Computed values

crystal, space group, functional, Im ε_inter at ħω = 0.5 eV, Im ε_inter at ħω = 0.75 eV, Im ε_inter at ħω = 1 eV, Im ε_inter at ħω = 1.25 eV, Im ε_inter at ħω = 1.5 eV, Im ε_inter at ħω = 2 eV
tetragonal Co2ThSi2, I4/mmm, r2SCAN meta-GGA, 36, 22, 16, 13, 12, 13
tetragonal Ga7IrCa2, P-4m2, r2SCAN meta-GGA, 43, 34, 27, 26, 17, 34